Computed values

In₄NAs₃ [No. 115], point defect P_N, 1 out of 4 / DFT-HSE06 / computed gap between filled and empty levels: 0.000 eV
Ba₂V₃O₉ [No. 4], point defect Se_O (site 9 of 9), 1 out of 18 / DFT-PBEsol / computed gap between filled and empty levels: 0.107 eV
tiemannite (mercury selenide), point defect W_Hg, 1 out of 16 / DFT-HSE06 (remark: doubtful: the moment doesn't fit the electron count, so bands are partly filled on this k-mesh) / computed gap between filled and empty levels: 0.000 eV / net spin moment of the cell: 1.75 μB / largest spin moment on one atom: 1.292 μB
YVO3 [Pnma], H substituting for O (4-fold site), 1 in 24 / DFT-HSE06 / computed gap between filled and empty levels: 0.503 eV / net spin moment of the cell: 17 μB / largest spin moment on one atom: 1.895 μB
Ba₂PoMnO₆ [No. 225], neutral point defect Mn_Po, calculated in a cell of 40 atoms / DFT-HSE06 (remark: not the ground state; doubtful: the moment doesn't fit the electron count, so bands are partly filled on this k-mesh) / computed gap between filled and empty levels: 0.000 eV / net spin moment of the cell: 16.25 μB / largest spin moment on one atom: 3.616 μB
copper molybdate-III / AM05 (remark: not the ground state) / computed gap between filled and empty levels: 0.000 eV
TiMo₂S₃Se₃ [No. 8], point defect Bi_S (next to 1 Mo and 2 Ti), 1 out of 9 / GFN1-xTB (tight binding) (remark: doubtful: a missing or small moment may come from starting with too little spin, or none) / computed gap between filled and empty levels: 0.000 eV
stannite-type Cu₂CdGeTe₄, point defect Bi_Te, 12.5% Bi-doped / r²SCAN+D3(BJ)-ATM+SOC / computed gap between filled and empty levels: 0.000 eV